Simulation summary

CrPaF6 (I4/mmm, tetragonal) was studied in HSE06, where its theoretical E_g (direct) equals 3.39 eV.